LAK on r²SCAN geometries run on amorphous InGaZnO4, O atom (bonded to 1 In, 2 Ga and 1 Zn; 3.96 Å from the defect) at interstitial H (charge -1; as a hydroxyl; nearest metals Zn at 2.4 Å, Zn at 2.4 Å, Zn at 2.5 Å, In at 2.7 Å and Ga at 2.8 Å) (remark: such values missed their lab check; a learned potential made the glass; metals trap two of the electrons, and in HSE06 such forms are almost never as stable as charge +1; includes a lasting rearrangement of the glass) finished: C_Q(¹⁷O) = 2.81 MHz